HISS run on trigonal TiP2O6F2 [P-3m1, trigonal], two-dimensional crystal, 3-layer finished: theoretical electronic band gap = 4.98 eV
HSE06 run on Co5Ga4Al [P4/mmm], (110) surface, 8.0 Å film finished: electronic density of states near the Fermi level (within about 0.2 eV) = 0.382 states/eV per atom
LDA run on ScPd3Au3 [R-3] (remark: doubtful: it includes the strain energy of another functional's geometry) finished: formation energy per atom = -0.47 eV atom⁻¹
HSE06 run on triclinic ordered PbS0.5Te0.5 [P1, triclinic], P_S (site 2 of 3), 1 out of 6 (remark: doubtful: it includes the strain energy of another functional's geometry) finished: energy of substitution = 1.89 eV